Ge(111) terminated with one H per outermost Ge atom, etch step (*Ge)GeBr3 + Br(g) → *Ge• + GeBr4(g) (Br• breaking the last Ge-Ge back bond; once the site has reacted with 2 HBr), 1.25 nm² cell
functional: r2SCAN+rVV10
remark: not checked against measurements; its electronic state is in doubt
E<sub>des</sub>(product): 0.43 eV

(10-10) α-quartz SiO<sub>2</sub> bearing 7.6 vicinal OH groups per nm², etch step (*O)3Si(OH) + H2O(g) + H2O(g) → (*O)2Si(OH)2 + *OH + H2O(g) (H2O breaking the Si-O back bond, with a second H2O as the proton's relay), 1.31 nm² cell
functional: HSE06-D3(BJ)//r2SCAN+rVV10 with a ωB97M-V cluster correction
remark: not checked against measurements; a better way to the gas may need less
E<sub>des</sub> of the gaseous product: 0.73 eV

bare bixbyite Y2O3(111), etch step *OH + *OH → *O + H2O(g) (H2O forming from OH and a neighbouring OH; once the site has reacted with 2 HBr), 1.94 nm² cell
functional: r2SCAN+rVV10
remark: not checked against measurements; a better way to the gas may need less
E<sub>des</sub> of the gaseous product: 1.42 eV

(0001) surface of β-Si<sub>3</sub>N<sub>4</sub> covered with NH<sub>2</sub> (6.0 nm⁻²) and NH (6.0 nm⁻²), reaction N-H* + TiCp(NMe2)3 → N-Ti(C5H5)(NMe2)2* + HNMe2 (first ligand exchange), 1.50 nm² cell
functional: RPBE//r2SCAN+rVV10
remark: not checked against measurements; includes a rearrangement after desorption
ΔE<sub>des</sub> (gaseous product): -1.76 eV

adsorbate-free monoclinic ZrO<sub>2</sub>(001), etch step *OH + *OH → *O + H2O(g) (H2O forming from OH and a neighbouring OH; once the site has reacted with 2 HF), 1.07 nm² cell
functional: RPBE//r2SCAN+rVV10
remark: not checked against measurements; a better way to the gas may need less; the surface is metastable, as it has a lower form
E<sub>des</sub> of the gaseous product: 0.84 eV